TiSn<sub>3</sub>S<sub>7</sub>Se, Sb<sub>Sn</sub> (next to 5 S and 1 Se) in a sheet, 16.7% Sb
functional: DFT (r2SCAN)
work function: 5.93 eV

rhombohedral SnGe (0001) (R-3m, No. 166), 21.2 Å film, hydrogen-capped
functional: DFT (LDA)
remark: doubtful: it includes the strain energy of another functional's geometry
surface energy relative to the bulk and H2 molecules: 0.415 J/m²